DFT results

- CoMnNaRbSe3 in #2: r2SCAN density 4.11 g/cm3, E_hull (compound itself excluded from the hull) 39 meV atom⁻¹, cohesive energy 3.44 eV/atom, DOS at the Fermi level 0.14 per eV per atom
- AlMnO5Zr in #14: r2SCAN+U density 5.11 g/cm3, E_hull (compound itself excluded from the hull) 57 meV atom⁻¹
- Ge5Mn3Zn2 in #123: r2SCAN density 6.71 g/cm3, E_hull (compound itself excluded from the hull) 211 meV atom⁻¹, cohesive energy 3.09 eV/atom, DOS at the Fermi level 0.43 per eV per atom
- MnVO3 in Cc: r2SCAN+U density 4.88 g/cm3, E_hull (compound itself excluded from the hull) 68 meV atom⁻¹
- BPaRu3 in #221: r2SCAN density 12.44 g/cm3, E_hull (compound itself excluded from the hull) -18 meV atom⁻¹, cohesive energy 6.92 eV/atom, DOS at the Fermi level 0.33 per eV per atom
- CoS5Sb2Sr in #11: r2SCAN density 4.10 g/cm3, E_hull (compound itself excluded from the hull) 92 meV atom⁻¹, cohesive energy 3.70 eV/atom
- CsRb2In6 in Imma: r2SCAN density 5.25 g/cm3, E_hull (compound itself excluded from the hull) 55 meV atom⁻¹, cohesive energy 2.06 eV/atom, DOS at the Fermi level 0.76 per eV per atom
- BaLaV2O6 in P42/mmc: r2SCAN+U density 6.49 g/cm3, E_hull (compound itself excluded from the hull) 17 meV atom⁻¹